Computed values

YSc6InN8 (C2/m) was studied in DFT-HSE06, where its theoretical maximum gap around the Fermi energy equals 1.417 eV and its theoretical gap between the highest occupied and lowest unoccupied levels equals 1.417 eV.

In substituting for Pd in BaLa2PdO5 (P4/mbm) (1 in 4) was studied in GW (G₀W₀@r2SCAN) (remark: doubtful), where its theoretical maximum gap around the Fermi energy equals 1.757 eV.

The point defect La_Ti in 1T-titanium disulfide (substituted fraction x = 1/9) was studied in r2SCAN+rVV10, where its theoretical maximum gap around the Fermi energy equals 0.416 eV and its theoretical gap between the highest occupied and lowest unoccupied levels equals 0.000 eV. In experiments on undoped TiS2 (P-3m1), the band gap is 0.2 eV (approximate, degenerate semiconductor).

Within DFT-HSE06, Co substituting for Mn in SrMnF5 (C2/c) (1 in 4) (remark: not the ground state; doubtful) is found to have a theoretical maximum gap around the Fermi energy of 2.170 eV.

Within DFT-HSE06, the point defect Zn_Al (site 1 of 5) in monoclinic ordered In0.125Ga0.25Al0.625As (Cm) (substituted fraction x = 1/10) is found to have a theoretical maximum gap around the Fermi energy of 1.677 eV and a theoretical gap between the highest occupied and lowest unoccupied levels of 0.000 eV.

The point defect Ag_Zn in monoclinic ordered ZnSnP0.5As1.5 (C2) (substituted fraction x = 1/12) was studied in DFT-HSE06, where its theoretical maximum gap around the Fermi energy equals 0.762 eV and its theoretical gap between the highest occupied and lowest unoccupied levels equals 0.000 eV.

monoclinic ordered Ga0.625Al0.375P0.75As0.25 (Cm) was studied in MGGAC, where its theoretical maximum gap around the Fermi energy equals 2.223 eV and its theoretical gap between the highest occupied and lowest unoccupied levels equals 2.223 eV.

The point defect Be_B (6-fold site) in α-boron (8.33% Be substitution) was studied in DFT-PBEsol (remark: doubtful: the moment doesn't fit the electron count, so bands are partly filled on this k-mesh), where its theoretical maximum gap around the Fermi energy equals 0.929 eV and its theoretical gap between the highest occupied and lowest unoccupied levels equals 0.000 eV. In the lab, undoped B (phase not stated) shows a band gap of 1.5 eV (approximate).

The point defect I_Te (next to 3 Pb and 3 Sn) in rhombohedral Pb3SnTe4 (R-3m) (substituted fraction x = 1/16) was studied in SCAN, where its theoretical maximum gap around the Fermi energy equals 0.548 eV and its theoretical gap between the highest occupied and lowest unoccupied levels equals 0.000 eV.

triclinic diindium pentatelluride (P1) was studied in DD-RSH-CAM, where its theoretical maximum gap around the Fermi energy equals 1.285 eV and its theoretical gap between the highest occupied and lowest unoccupied levels equals 1.285 eV.

trigonal ordered Hg0.125Zn0.875S0.75Se0.25 (P3m1) was studied in DFT-PBEsol, where its theoretical maximum gap around the Fermi energy equals 0.951 eV and its theoretical gap between the highest occupied and lowest unoccupied levels equals 0.951 eV.

Within HSE12s, monoclinic Ga7SeN8 (Cm) (far configuration) is found to have a theoretical maximum gap around the Fermi energy of 1.839 eV and a theoretical gap between the highest occupied and lowest unoccupied levels of 1.839 eV.

Within DD-RSH-CAM, Be substituting for Mg in wurtzite MgTe (P63mc) (6.25% Be) (remark: doubtful: differences from other cells or methods may come from unequal k-meshes, smearings or other settings) is found to have a theoretical maximum gap around the Fermi energy of 3.647 eV and a theoretical gap between the highest occupied and lowest unoccupied levels of 3.647 eV. Experiment gives undoped MgTe (β, wurtzite, P63mc) a band gap of 3.49 eV (direct).

Within DFT-HSE06, the point defect Ga_In in tetragonal In2SSe2 (I41md) (substituted fraction x = 1/12) is found to have a theoretical maximum gap around the Fermi energy of 2.312 eV and a theoretical gap between the highest occupied and lowest unoccupied levels of 2.312 eV.

orthorhombic Cs2Li3GaO4 (Ibam) was studied in evGW0@PBEsol, where its theoretical maximum gap around the Fermi energy equals 6.197 eV and its theoretical gap between the highest occupied and lowest unoccupied levels equals 6.197 eV.

The point defect Bi_P in chalcopyrite magnesium germanium phosphide (12.5% Bi substitution) was studied in DFT-HSE06, where its theoretical maximum gap around the Fermi energy equals 1.685 eV and its theoretical gap between the highest occupied and lowest unoccupied levels equals 1.685 eV. In experiments on undoped MgGeP2 (sphalerite, F-43m), the band gap is 2.0 eV.

The point defect Nb_La (site 1 of 2) in C-type lanthanum oxide (substituted fraction x = 1/16) was studied in HISS (remark: doubtful: the moment doesn't fit the electron count, so bands are partly filled on this k-mesh), where its theoretical maximum gap around the Fermi energy equals 3.117 eV, its theoretical gap between the highest occupied and lowest unoccupied levels equals 0.000 eV, its M_tot per cell equals 1.75 μ_B and its largest on-site spin moment equals 0.604 μ_B. Experimentally, La2O3 (C-form, Ia-3) has an optical gap of 5.6 eV (film, onset of strong absorption, UV absorption edge).

Within rev-vdW-DF2, trigonal ordered HfS1.5Se0.5 (P3m1) is found to have a theoretical maximum gap around the Fermi energy of 0.500 eV and a theoretical gap between the highest occupied and lowest unoccupied levels of 0.500 eV.

hexagonal ordered In1.5Al0.5O3 (P-6m2) was studied in DFT-HSE06, where its theoretical maximum gap around the Fermi energy equals 2.755 eV and its theoretical gap between the highest occupied and lowest unoccupied levels equals 2.755 eV.

Within DFT-HSE06, the point defect Ti_Sc in rhombohedral K3ScCl6 (R-3) (substituted fraction x = 1/4) is found to have a theoretical maximum gap around the Fermi energy of 2.877 eV, a theoretical gap between the highest occupied and lowest unoccupied levels of 2.877 eV, a M_tot per cell of 1 μ_B and a largest on-site spin moment of 0.881 μ_B.

Within r2SCAN+rVV10, Cu substituting for Fe in rhombohedral BiFeO3 (R3c) (1 in 8) is found to have a theoretical maximum gap around the Fermi energy of 0.735 eV and a theoretical gap between the highest occupied and lowest unoccupied levels of 0.735 eV.

A neutral F interstitial in KBa2O6I (R-3) (30-atom cell) was studied in SCAN0 (remark: doubtful), where its theoretical maximum gap around the Fermi energy equals 3.981 eV.

P substituting for S (site 3 of 4) in CuPbAsS3 (Pmn21) (1 in 12) was studied in DFT (LDA), where its theoretical maximum gap around the Fermi energy equals 0.726 eV and its theoretical gap between the highest occupied and lowest unoccupied levels equals 0.000 eV. As measured, undoped CuPbAsS3 (Pmn21) has a band gap of 1.33 eV (295 K).

Within DFT-HSE06, the point defect Sb_Te (site 3 of 5) in trigonal ordered WSe0.75Te1.25 (P3m1) (substituted fraction x = 1/15) (remark: doubtful) is found to have a theoretical maximum gap around the Fermi energy of 0.925 eV, a M_tot per cell of 0.500 μ_B and a largest on-site spin moment of 0.107 μ_B.

The point defect Lu_Sn in cassiterite (tin dioxide) (substituted fraction x = 1/8) was studied in DFT-r2SCAN (remark: doubtful: the moment doesn't fit the electron count, so bands are partly filled on this k-mesh), where its theoretical maximum gap around the Fermi energy equals 2.027 eV and its theoretical gap between the highest occupied and lowest unoccupied levels equals 0.000 eV. Measurements on undoped SnO2 (P42/mnm) find a band gap of 3.6 eV (bulk).

ZnS (P3m1) was studied in M06-SX, where its theoretical maximum gap around the Fermi energy equals 3.556 eV and its theoretical gap between the highest occupied and lowest unoccupied levels equals 3.556 eV. In experiments on ZnS (phase not stated), the band gap is 3.54 eV (298 K).

The neutral point defect K_i in trigonal K2NaAg3C6N6 (P-31m) (54-site supercell) was studied in DFT-HSE06, where its theoretical maximum gap around the Fermi energy equals 3.436 eV and its theoretical gap between the highest occupied and lowest unoccupied levels equals 0.000 eV.

Within r2SCAN+rVV10, the point defect La_Ti in ilmenite-type nickel titanate (substituted fraction x = 1/8) (remark: not the ground state) is found to have a theoretical maximum gap around the Fermi energy of 1.794 eV and a theoretical gap between the highest occupied and lowest unoccupied levels of 0.000 eV.

Within DFT-r2SCAN, the neutral point defect Vac_Si in cubic barium disilicide (48-site supercell) is found to have a theoretical maximum gap around the Fermi energy of 0.229 eV and a theoretical gap between the highest occupied and lowest unoccupied levels of 0.000 eV. Experimentally, undoped BaSi2 (orthorhombic, BaSi2 type, Pnma) has a band gap of 1.3 eV (300 K, indirect; one of two listed values).

Within r2SCAN+rVV10, NiB2SiO6 (R-3) is found to have a theoretical maximum gap around the Fermi energy of 3.316 eV and a theoretical gap between the highest occupied and lowest unoccupied levels of 3.316 eV.

S substituting for Cl in NaCl (Immm) (under +0.75% of biaxial strain in the (110) plane, 1 in 16) was studied in PBE0@PBE, where its theoretical maximum gap around the Fermi energy equals 3.379 eV, its theoretical gap between the highest occupied and lowest unoccupied levels equals 2.591 eV, its M_tot per cell equals 1 μ_B and its largest on-site spin moment equals 0.428 μ_B. When undoped NaCl (rock-salt, Fm-3m) is measured, the band gap is 8.5 eV (approximate).

The point defect Bi_Hg in monoclinic ordered Cd0.5Hg0.25Zn0.25Te (Pm) (substituted fraction x = 1/4) was studied in DFT-HSE06, where its theoretical maximum gap around the Fermi energy equals 1.413 eV and its theoretical gap between the highest occupied and lowest unoccupied levels equals 0.000 eV.